Computed values

| crystal | symmetry | case | functional | E_surf [J m-2] |
|---|---|---|---|---|
| Pt7Au2 | P-31m | (10-10) surface, 8.4 Å film | PBEsol | 2.0 |